With SCAN, we obtain for AlAgCo (space group P3m1, No. 156) a net spin moment of 0.52 μ_B/atom.
In the lab, GeO2 (amorphous) shows a longitudinal speed of sound of 3.61 km/s (290 K) and a transverse speed of sound of 2.21 km/s (290 K). In the lab, GeO2 (tetragonal, P42/mnm) shows a Debye temperature of 870 K. Calculations on GeO$_2$ (space group Pa-3, No. 205) with rigid-ion Morse (force field) yield a longitudinal wave velocity of the polycrystalline aggregate of 8.412 km s⁻¹, a transverse wave speed c$_T$ in a polycrystalline solid of 4.332 km s⁻¹ and a θ$_D$^el of 696.2 K.